DFT results

According to DFT (r2SCAN), rhombohedral Hf4NbC5 (R-3m) has a net spin moment of 0.00 μ_B/atom.
According to r²SCAN+rVV10, orthorhombic Rb3SmSb2 (Pccm) has a ΔEf of -0.78 eV atom⁻¹.
According to r²SCAN+rVV10, tetragonal Au2VSb (I4/mmm) has a volumetric mass density of 12.78 g/cm³, a formation energy ΔEcp relative to the most competing phases of 171 meV per atom, an atomisation energy per atom of 3.81 eV atom⁻¹ and a N(EF) of 0.73 per eV per atom.
According to r²SCAN+rVV10, orthorhombic LiScCrAs2 (Pnma) has a net spin moment of 0.00 μ_B/atom.
According to r²SCAN+rVV10, monoclinic Cu2ZnAs2 (C2) has a ΔEf of -0.06 eV atom⁻¹.
At the DFT (r2SCAN) level, CaMgFeTe3 (P21/m) (remark: the magnetic order is undecided) shows a net spin moment of 0.47 μ_B/atom.
According to r²SCAN+rVV10, monoclinic GaC (P21/c) has a volume per atom of 14.6 Å3/atom.
At the DFT (r2SCAN) level, Li3Ni2As2Cl (I4/mmm) shows a shear modulus of elasticity of 23 GPa and an elastic modulus of 59 GPa.